AlEt3 adsorbed on dried amorphous SiO2, with strained, exposed Si and 1.4 free OH per nm², molecular adsorption, coverage 0.69 nm⁻² by r2SCAN+rVV10 (remark: this method missed its lab check; one small patch, and a learned potential made the glass; counts from the monomer, though the vapour can be largely dimers; the surface is metastable, as it has a lower form; at best metastable, as a reacted form is lower in r2SCAN+rVV10) => energy of adsorption, negative when adsorption is favorable -1.21 eV
SiCl2 adsorbed on Si-terminated tetragonal WSi2(112) by RPBE//rev-vdW-DF2 (remark: the same calculation in rev-vdW-DF2 missed its lab check) => E<sub>ad</sub> (negative = bound) -1.48 eV, formation energy taking HCl(g), SiH<sub>4</sub>(g) and H<sub>2</sub>(g) as reference states -1.56 eV
N<sub>2</sub> on hydroxyl-covered wurtzite ZnO (10-10) with μ1-OH, bridging OH and H<sub>2</sub>O densities of 3.0, 3.0 and 3.0 nm⁻², respectively, molecular adsorption, coverage 0.75 nm⁻² by ωB97M-V//r2SCAN+rVV10 (remark: not checked against measurements) => energy of adsorption, negative when adsorption is favorable -0.17 eV
CH<sub>3</sub>CH(CH<sub>3</sub>)NCCHNC(CH<sub>3</sub>)CH<sub>3</sub>* on Co/Si-terminated CoSi(100) by RPBE//rev-vdW-DF2 (remark: the same calculation in rev-vdW-DF2 missed its lab check) => E<sub>ad</sub> (negative = bound) -1.18 eV, formation energy taking CH<sub>4</sub>(g), NH<sub>3</sub>(g) and H<sub>2</sub>(g) as reference states 9.85 eV
fluorinated m-HfO<sub>2</sub>(-111) (18.3 F/nm²) with adsorbed N<sub>2</sub>, molecular adsorption, coverage 0.76 nm⁻² by rev-vdW-DF2//r2SCAN+rVV10 (remark: not checked against measurements; the surface is metastable, as it has a lower form) => energy of adsorption, negative when adsorption is favorable -0.13 eV
O<sub>2</sub> adsorbate on a distorted, bare cubic TaN(100) slab, molecular adsorption, coverage 0.65 nm⁻² by r2SCAN+rVV10 (remark: this method missed its lab check; the thin slab distorts; the surface is metastable, as it has a lower form; at best metastable, as a reacted form is lower in r2SCAN+rVV10) => energy of adsorption, negative when adsorption is favorable -4.04 eV
hexafluoroacetylacetone (enol) adsorbed on 4H-SiC(0001), with one H on each top Si atom, molecular adsorption, coverage 1.02 nm⁻² by r2SCAN+rVV10 (remark: not checked against measurements) => energy of adsorption, negative when adsorption is favorable -0.44 eV
C<sub>2</sub>H<sub>2</sub>_ads on molybdenum (110) by r2SCAN+rVV10//rev-vdW-DF2 (remark: the same calculation in rev-vdW-DF2 missed its lab check) => E<sub>ad</sub> (negative = bound) -4.46 eV, formation energy w.r.t. CH<sub>4</sub>(g) + H<sub>2</sub>(g) 0.44 eV